First-principles data

## Fe2GaAl in Fm-3m
r2SCAN results
density of states within about 0.4 eV of the Fermi level: 1.073 states/eV per atom
spin polarisation near the Fermi level: -72.47 %
largest spin moment on one atom: 2.418 μB

## ordered Hf0.25Zr0.75Sb0.5P0.5 in P3m1, Se replacing P (Se_P) (next to 3 Hf and 3 Zr), sublattice concentration 1/8
PBEsol results
substitution energy: 0.66 eV

## NaRhSe2 (sodium rhodium selenide) in R-3m, neutral Rh-on-Se antisite defect (Rh_Se), supercell size: 28 atoms, reference: pure elements
AM05 results
remark: doubtful: it includes the strain energy of another functional's geometry
formation energy: 3.38 eV

## fluorite-type Sn2Pt in Fm-3m, Al replacing Sn (Al_Sn), sublattice concentration 1/16
r2SCAN results
density of states within about 0.4 eV of the Fermi level: 0.309 states/eV per atom

## ZnPSeS2 in C2/m, ultrathin sheet, thickness 1 layer
mTASK results
electron affinity: 2.72 eV

## Sc4RhGa3 in P4/mmm
optB88-vdW results
calculated band gap: 0.00 eV

## HfPtS4 (hafnium platinum sulfide) in C2/m, ultrathin sheet, thickness 1 layer
r2SCAN+D3(BJ) results
calculated smallest direct gap: 1.800 eV

## Al2In3NP4(010) in Cm, 5.9 Å thick film
PBEsol results
ionization energy: 5.39 eV

## ZrMnGe (zirconium manganese germanide) in Pnma, (010) surface plane, 3.7 Å thick film
PBEsol+DMFT results
largest lasting moment of a d shell in the paramagnet: 3.364 μB
largest instantaneous moment of a d shell: 3.547 μB

## Pt-Ni compound PtNi3 in I4/mmm, (100) surface plane, 3.6 Å thick film
PBEsol+DMFT results
largest lasting moment of a d shell in the paramagnet: 0.810 μB
largest instantaneous moment of a d shell: 1.058 μB
mass enhancement of the quasiparticles: 5.638

## Ba3NiO4 in R-3c, Ta substituting for Ni, 1 in 4
HSE06 results
remark: doubtful
calculated widest gap near the Fermi level: 1.007 eV

## Ta-Mo compound Ta8Mo in I4/mmm, (100) surface plane, 14.7 Å thick film
r2SCAN results
work function: 3.77 eV